formula & space group & method & result \\
\hline
FeCoP2 & P21/m & r²SCAN & interband contribution to ε$_{2}$ at 3 eV 11; interband contribution to ε$_{2}$ at 5 eV 14 \\
monoclinic Nb$_{2}$NiSe$_{2}$S$_{4}$ & C2/m & r2SCAN+rVV10 & interband contribution to ε$_{2}$ at 0.5 eV 7.6; interband contribution to ε$_{2}$ at 0.75 eV 7.4; interband contribution to ε$_{2}$ at 1 eV 4.6; interband contribution to ε$_{2}$ at 1.25 eV 6.7; interband contribution to ε$_{2}$ at 1.5 eV 6.2; interband contribution to ε$_{2}$ at 2 eV 9.5 \\
tetragonal Y$_{2}$Ni$_{3}$CuSi$_{4}$ & P$\bar{4}$m2 & r²SCAN & interband contribution to ε$_{2}$ at 3 eV 11; interband contribution to ε$_{2}$ at 5 eV 8.9 \\
Cs3Y2ThS6 & C2/m & r2SCAN+rVV10 & interband contribution to ε$_{2}$ at 3 eV 0.14; interband contribution to ε$_{2}$ at 5 eV 3.9 \\
orthorhombic TiW$_{2}$ & Fmmm & r²SCAN & interband contribution to ε$_{2}$ at 3 eV 18; interband contribution to ε$_{2}$ at 5 eV 19 \\
tetragonal MnPd$_{4}$PtP & P4/mmm & r²SCAN & interband contribution to ε$_{2}$ at 3 eV 14; interband contribution to ε$_{2}$ at 5 eV 5.8 \\
monoclinic Y$_{2}$Pd$_{5}$Au$_{5}$ & C2/m & r²SCAN & interband contribution to ε$_{2}$ at 3 eV 14; interband contribution to ε$_{2}$ at 5 eV 7.1 \\
Zr2AuGa3 & Fmmm & r²SCAN & interband contribution to ε$_{2}$ at 0.5 eV 42; interband contribution to ε$_{2}$ at 0.75 eV 39; interband contribution to ε$_{2}$ at 1 eV 34; interband contribution to ε$_{2}$ at 1.25 eV 29; interband contribution to ε$_{2}$ at 1.5 eV 25; interband contribution to ε$_{2}$ at 2 eV 20 \\
hexagonal Ce$_{2}$ScB$_{6}$C$_{3}$ & P6/mmm & r²SCAN & interband contribution to ε$_{2}$ at 3 eV 6.5; interband contribution to ε$_{2}$ at 5 eV 8.5 \\
tetragonal Ba$_{2}$ScPt$_{4}$Sn$_{3}$ & P$\bar{4}$m2 & r²SCAN & interband contribution to ε$_{2}$ at 0.5 eV 59; interband contribution to ε$_{2}$ at 0.75 eV 44; interband contribution to ε$_{2}$ at 1 eV 28; interband contribution to ε$_{2}$ at 1.25 eV 22; interband contribution to ε$_{2}$ at 1.5 eV 20; interband contribution to ε$_{2}$ at 2 eV 9.6 \\
Ca3Ni7B2 & R-3m & r²SCAN & interband contribution to ε$_{2}$ at 0.5 eV 70; interband contribution to ε$_{2}$ at 0.75 eV 76; interband contribution to ε$_{2}$ at 1 eV 45; interband contribution to ε$_{2}$ at 1.25 eV 35; interband contribution to ε$_{2}$ at 1.5 eV 26; interband contribution to ε$_{2}$ at 2 eV 15 \\
tetragonal La$_{2}$Pd$_{3}$Al$_{4}$Ge & P$\bar{4}$m2 & r²SCAN & interband contribution to ε$_{2}$ at 3 eV 7.8; interband contribution to ε$_{2}$ at 5 eV 7.6 \\
tetragonal SrNiAlSi$_{2}$ & I$\bar{4}$m2 & r²SCAN & interband contribution to ε$_{2}$ at 0.5 eV 4.5; interband contribution to ε$_{2}$ at 0.75 eV 21; interband contribution to ε$_{2}$ at 1 eV 21; interband contribution to ε$_{2}$ at 1.25 eV 14; interband contribution to ε$_{2}$ at 1.5 eV 17; interband contribution to ε$_{2}$ at 2 eV 17 \\
Ba2ZnSn7 & P-4m2 & r²SCAN & interband contribution to ε$_{2}$ at 3 eV 15; interband contribution to ε$_{2}$ at 5 eV 5.3 \\
tetragonal Zr$_{4}$PtZn & I422 & r²SCAN & interband contribution to ε$_{2}$ at 0.5 eV 142; interband contribution to ε$_{2}$ at 0.75 eV 69; interband contribution to ε$_{2}$ at 1 eV 60; interband contribution to ε$_{2}$ at 1.25 eV 38; interband contribution to ε$_{2}$ at 1.5 eV 28; interband contribution to ε$_{2}$ at 2 eV 18 \\
tetragonal TiNbAl$_{6}$ & P4/mmm & r²SCAN & interband contribution to ε$_{2}$ at 3 eV 21; interband contribution to ε$_{2}$ at 5 eV 19 \\
Ca2RhSn2 & C2/m & r²SCAN & interband contribution to ε$_{2}$ at 3 eV 7.9; interband contribution to ε$_{2}$ at 5 eV 5.7 \\
rhombohedral Sc$_{4}$RhGa$_{2}$Al & R$\bar{3}$m & r²SCAN & interband contribution to ε$_{2}$ at 0.5 eV 41; interband contribution to ε$_{2}$ at 0.75 eV 37; interband contribution to ε$_{2}$ at 1 eV 32; interband contribution to ε$_{2}$ at 1.25 eV 24; interband contribution to ε$_{2}$ at 1.5 eV 22; interband contribution to ε$_{2}$ at 2 eV 18 \\
orthorhombic Dy$_{2}$ReB$_{6}$ & Pbam & r²SCAN & interband contribution to ε$_{2}$ at 0.5 eV 21; interband contribution to ε$_{2}$ at 0.75 eV 24; interband contribution to ε$_{2}$ at 1 eV 20; interband contribution to ε$_{2}$ at 1.25 eV 16; interband contribution to ε$_{2}$ at 1.5 eV 12; interband contribution to ε$_{2}$ at 2 eV 12 \\
tetragonal Pd$_{3}$Pt$_{4}$In & I4/mmm & r²SCAN & interband contribution to ε$_{2}$ at 3 eV 11; interband contribution to ε$_{2}$ at 5 eV 4.6 \\
tetragonal LiBaIn & I4/mmm & r²SCAN & interband contribution to ε$_{2}$ at 0.5 eV 16; interband contribution to ε$_{2}$ at 0.75 eV 9.7; interband contribution to ε$_{2}$ at 1 eV 18; interband contribution to ε$_{2}$ at 1.25 eV 31; interband contribution to ε$_{2}$ at 1.5 eV 18; interband contribution to ε$_{2}$ at 2 eV 20 \\
Y4Ni3Bi8 & P-4m2 & r2SCAN+rVV10 & interband contribution to ε$_{2}$ at 3 eV 12; interband contribution to ε$_{2}$ at 5 eV 8.6 \\
orthorhombic V$_{2}$RhIr & Amm2 & r²SCAN & interband contribution to ε$_{2}$ at 0.5 eV 22; interband contribution to ε$_{2}$ at 0.75 eV 32; interband contribution to ε$_{2}$ at 1 eV 42; interband contribution to ε$_{2}$ at 1.25 eV 42; interband contribution to ε$_{2}$ at 1.5 eV 43; interband contribution to ε$_{2}$ at 2 eV 43 \\
rhombohedral Ba$_{2}$MgAg$_{6}$Ga & R$\bar{3}$m & r²SCAN & interband contribution to ε$_{2}$ at 3 eV 5.4; interband contribution to ε$_{2}$ at 5 eV 3.8 \\